an O vacancy with added F near the interface of amorphous Al2O3 on amorphous InGaZnO4, 0.4 Å into the amorphous Al2O3 from interface 2
functional: r2SCAN
remark: one site in one model; includes a wider rearrangement of the stack; an unsure charge correction; a lower structure may be missing; not checked against measurements
binding energy (positive if bound) relative to interstitial F 4.2 Å into the amorphous Al2O3, Fermi level at the VBM of amorphous InGaZnO4: 1.37 eV
binding energy (positive if bound) relative to interstitial F 4.2 Å into the amorphous Al2O3, Fermi level at mid-gap of amorphous InGaZnO4: 1.37 eV
Eb (positive if bound) vs. interstitial F 4.2 Å into amorphous Al2O3, EF at the conduction band minimum of amorphous InGaZnO4: 1.37 eV